DFT results

| Crystal | Theory | Remark | Hopping diffusion barrier in the second easiest direction [eV] |
|---|---|---|---|
| Y/Ru(10-10) (single adatom) | r²SCAN+rVV10 | this method missed its lab check on barriers; the program warned about an electronic state; the slab's magnetism may be an artefact | 1.200 |